{"compound": "monoclinic Pb₂HgSnSe₄", "space_group": "P2/m", "method": "MACE-MPA-0 (machine-learned potential)", "remark": "without LO-TO splitting", "top zone-centre optical mode [cm^-1]": 136}